compound & symmetry & functional & remark & formation energy [eV/atom] \\
\hline
orthorhombic silver pyrovanadate (Ag4V2O7) & Pbca & BLYP & it relaxed far from the starting structure & -1.49 \\